Calculated properties

With HISS, we obtain for the (1 0 0) face of orthorhombic RbAgO2 (space group Cmcm) (4.6 Å thick layer) an ionization potential of 5.13 eV.
Calculations on the (1 1 0) face of monoclinic Tl2Pb2Se3 (space group C2/m) (4.1 Å thick layer) with r2SCAN+SOC yield an ionization potential of 4.87 eV.
Calculations on the (0 0 1) face of monoclinic CuGaOS (space group P2_1/c) (14.7 Å thick layer) with HLE16 yield an ionization potential of 6.50 eV.
Calculations on a sheet of SrS2O6 with LDA yield an ionization potential of 8.31 eV.
Calculations on the (10-10) face of rhombohedral MoBiF6 (space group R-3) (4.9 Å thick layer) with WC yield an ionization potential of 4.89 eV.
With SCAN+rVV10, we obtain for the (0 1 0) face of orthorhombic CaMg2S3 (space group Immm) (5.4 Å thick layer) an ionization potential of 5.59 eV.
With LDA, we obtain for the (010) surface of Mg2GeO4 (space group Pbam) (4.5 Å film) an ionization potential of 5.80 eV.
With r²SCAN, we obtain for the (10-10) surface of BaO (space group P63/mmc) (7.8 Å film) an ionization potential of 2.91 eV. When BaO (Fm-3m) is measured, the ionisation energy is 5 eV (photoemission threshold).
With r²SCAN, we obtain for a 2D slab of CaFAt an ionization potential of 6.04 eV.
Calculations on the (10-11) face of trigonal CaMg2P2O8 (space group P-3) (3.8 Å thick layer) with AM05 yield an ionization potential of 6.93 eV.
With HSE, we obtain for a (110) film of Cs2RbScF6 (about 13 Å thick (on the ordered crystal's own axes), with H for the outermost F) an ionization potential of 5.27 eV.
With GGA-PBEsol, we obtain for the (0 0 1) face of monoclinic AgBO2 (space group C2/c) (3.8 Å thick layer) an ionization potential of 6.32 eV.